First-principles data

* FePd2Zn, thin film exposing the (110) face, around 8 angstroms thick, outermost zinc swapped out for indium: r2SCAN meta-GGA (remark: doubtful) density of states N(E) averaged over approximately EF ± 0.2 eV 0.512 states/eV per atom, spin polarization around the Fermi energy -48.00 %
* BaSrCdPBi [Cmc2_1, no. 36]: DFT (PBEsol) formation energy per atom -0.87 eV per atom
* Ga3AlPSb3 [P3m1, no. 156]: HISS+SOC calculated direct band gap 0.485 eV
* InGa5N2As4 [Pm], Sb substituting for As (site 3 of 4), 1 in 8: PBEsol+D3(BJ) (remark: doubtful: it includes the strain energy of another functional's geometry) substitution energy E_sub 0.73 eV
* Ti3Ru4Al, (100) film, about 9 Å thick ({110} on the underlying cubic axes), with Ag for the outermost Al: DFT (PBEsol) ⟨dNN⟩ 2.540 Å, height difference Δz between the highest and lowest atoms 7.197 Å, distance from a substituted site to the nearest host atom in the film 2.691 Å
* PaCl4(001) surface [I4_1/amd, no. 141], 13.1 Å thick: DFT (PBEsol) ⟨dNN⟩ 2.637 Å, geometric slab thickness excluding atomic radii 12.11 Å, shortest interatomic contact 2.499 Å
* SrRhNiGa2 [I-4m2, no. 119], Pt on the Rh site (Pt_Rh), 1 of 5 replaced: r2SCAN meta-GGA unit cell dimension a 4.137 Å, unit-cell edge length c 10.91 Å, average distance from the impurity site to the 4 nearest atoms 2.463 Å, relative change in volume per atom 0.123 %
* ordered ZnS0.4Se0.6 [Cm, no. 8], As on the Se site (As_Se) (site 2 of 3), 1 of 9 replaced: WC (remark: doubtful: it includes the strain energy of another functional's geometry) substitution energy E_sub 2.04 eV
* Ca4BiTe2Br [I4/mmm], (100) surface, 12.5 Å film: PET-OMAD-S (machine-learned potential) surface energy per unit area 0.31 J/m^2
* BeHgS2 [I-42d, no. 122], Zn on the Be site (Zn_Be), 1 of 8 replaced: HSE06 hybrid DFT calculated largest spacing between adjacent energy levels near the Fermi level 2.405 eV, calculated energy separation between the highest filled and lowest empty states 2.405 eV
* Ga8P5As3 [P3m1], Al substituting for Ga (site 2 of 8), 1 in 24: DFT (PBEsol) substitution energy E_sub -0.34 eV
* FeNiZn2 [P4/mmm, no. 123]: PBEsol+DMFT max. long-lived d moment (PM state) 2.023 μ_B, max. instantaneous d moment 2.401 μ_B
* Mo3RuCo2Si3 [P3m1, no. 156]: r²SCAN+rVV10 density of states N(E) averaged over approximately EF ± 0.4 eV 0.521 states/eV per atom
* Mo3VSe3Te5 [P3m1, no. 156], Al on the Mo site (Al_Mo) (site 2 of 3), 1 of 9 replaced: PET-OMat-S (machine-learned potential) (remark: doubtful: it includes the strain energy of another functional's geometry) substitution energy E_sub 1.74 eV
* Pd5Ni [C2/m, no. 12]: r2SCAN meta-GGA calculated band gap 0.00 eV
* Pd5Au2Zn2(010) surface [C2/m, no. 12], 7.9 Å thick: HSE06 hybrid DFT (remark: doubtful: it includes the strain energy of another functional's geometry) surface energy per unit area 1.30 J/m^2